According to LAK on r²SCAN geometries, an O atom (bonded to 2 In and 1 Ga; to 3 In and 1 Ga without the defect; 3.46 Å from the defect) at interstitial H (charge +1; as a hydroxyl; nearest metals Zn at 2.6 Å, Zn at 2.6 Å, Zn at 2.7 Å, In at 2.9 Å and Ga at 3.1 Å) in a-InGaZnO₄ cooled at a rate of 270 × 10¹² K/s (remark: such values missed their lab check; a learned potential made the glass) has an oxygen-17 quadrupolar coupling C_Q of 3.30 MHz.